1. the reaction (CH3)2NNH2* → N(CH3)2* + NH2* on Ru(0001) precovered with 1.3 hfac per nm², 1.59 nm² cell, hfac: hexafluoroacetylacetonate: harmonic transition-state theory on rev-vdW-DF2 (remark: this method missed its lab check on clean surfaces' barriers; may be too fast, as any rise to the separated fragments isn't counted) log10(k$_{f}$/s⁻¹) at 200 °C 8.3, log10(k$_{f}$/s⁻¹) at 300 °C 9.2, log10(k$_{f}$/s⁻¹) at 400 °C 9.9
2. the reaction Rh(CH2CHCH2)(CO)2* → Rh(CO)2* + CH2CHCH2* on Rh(111) precovered with 9.9 H per nm², 1.01 nm² cell: harmonic transition-state theory on rev-vdW-DF2 (remark: this method missed its lab check on clean surfaces' barriers; the barrier may be too high, as the path starts above the reactants' lowest state; may be too fast, as any rise to the separated fragments isn't counted) log10(k$_{f}$/s⁻¹) at 200 °C -4.0, log10(k$_{f}$/s⁻¹) at 300 °C -1.1, log10(k$_{f}$/s⁻¹) at 400 °C 1.0, log10 of the reactive sticking probability at 300 °C, assuming no blocking by the layer 0.0
3. the reaction Mo(C6H6)(CO)* → Mo(CO)* + C6H6* on Mo(110): harmonic transition-state theory on r2SCAN+rVV10//rev-vdW-DF2 (remark: the same calculation in rev-vdW-DF2 missed its lab check on barriers; an adsorbate's ring lies on the surface, and has nearly left its metal; close to its periodic image, so may depend on the cell's size) log10(k$_{f}$/s⁻¹) at 200 °C 4.0, log10(k$_{f}$/s⁻¹) at 300 °C 5.6, log10(k$_{f}$/s⁻¹) at 400 °C 6.8
4. the reaction CH3CH2CH3* → CH3CH2CH2* + H* on Ir(100): harmonic transition-state theory on rev-vdW-DF2 (remark: this method missed its lab check on barriers) log10(k$_{f}$/s⁻¹) at 200 °C 9.3, log10(k$_{f}$/s⁻¹) at 300 °C 9.8, log10(k$_{f}$/s⁻¹) at 400 °C 10.1, log₁₀(k_−1/s⁻¹), reverse step, per site with θ = 1 for each reacting adsorbate, T = 300 °C 6.5, log10 of the fraction of gas-phase collisions with the surface that lead to reaction at 300 °C -1.6